Simulation summary

When NaPb (space group R-3m) is calculated with r²SCAN (remark: doubtful), the total-energy difference E − E_P4/mmm is 74.99 meV atom⁻¹.
When NaBiS2 (space group R-3m) is calculated with PBE+D3(BJ), the total-energy difference E − E_P4/mmm is -84.25 meV atom⁻¹.
When Sr2ZrTiO6 (space group I4/m) is calculated with PBEsol, the total-energy difference E − E_P4/mmm is -37.84 meV atom⁻¹.
We ran LDA on Ba2ZrTiO6 (space group P4mm) (remark: doubtful: it includes the strain energy of another functional's geometry) and found that its total-energy difference E − E_P4/mmm is 0.29 meV atom⁻¹.
We ran PBE+D3(BJ) on CuIn (space group R-3m) (remark: doubtful: it includes the strain energy of another functional's geometry) and found that its total-energy difference E − E_P4/mmm is 50.66 meV atom⁻¹.
We ran r²SCAN on NaLaTi2O6 (space group Fm-3m) and found that its total-energy difference E − E_P4/mmm is 34.61 meV atom⁻¹.
When MgZnO2 (space group R-3m) is calculated with MACE-MPA-0 (machine-learned potential), the total-energy difference E − E_P4/mmm is 8.24 meV atom⁻¹.
When PbSrHf2O6 (space group Pmm2) is calculated with PBEsol, the total-energy difference E − E_P4/mmm is -19.14 meV atom⁻¹.